DFT results

Calculations on antipolar o-HfO2 (Pbca) with 6.25% Ba cation substitution compensated by 3.12% vacancies on the O sublattice (film constrained in plane to the (111) net of the polar phase, biaxially strained by -2%, own lowest-energy orientation, alloy modeled by one Hf30Ba2O62 SQS) with PBEsol (remark: not checked against measurements) yield a relative energy (polar Pca2_1 film = 0) of -36.1 meV per formula unit.
Calculations on the tetragonal (P42/nmc) phase of HfO2 doped with In on 6.25% of cation sites, with 1.56% of the O sites vacant for charge compensation (film constrained in plane to the (001) net of the polar phase, biaxially strained by -2%, own lowest-energy orientation, alloy modeled by one Hf30In2O63 SQS) with r2SCAN (remark: the same calculation in r2SCAN+rVV10 missed its lab check; the tetragonal cell is distorted, and is tetragonal only on average) yield a relative energy (polar Pca2_1 film = 0) of 46.6 meV per formula unit.
Calculations on the P21/c monoclinic phase of Hf0.5Zr0.5O2 with Ba dopants at 6.25% of cation sites and charge-neutralizing O vacancies at 3.12% of sites (film constrained in plane to the (001) net of the polar phase, biaxially strained by +2%, own lowest-energy orientation, alloy modeled by one Hf15Zr15Ba2O62 SQS) with HSE06 on r2SCAN+rVV10 geometries (remark: not checked against measurements) yield a relative energy (polar Pca2_1 film = 0) of -46.2 meV per formula unit.
With HSE06 on r2SCAN+rVV10 geometries, we obtain for polar orthorhombic (Pca21) ZrO2 with In on 6.25% of the cation sites and compensating vacancies on 1.56% of the O sites (clamped to the polar phase's (111) plane at +2% biaxial strain, in its own lowest orientation, one quasi-random Zr30In2O63 cell) (remark: not checked against measurements) a relative energy (polar Pca2_1 film = 0) of 0.0 meV per formula unit.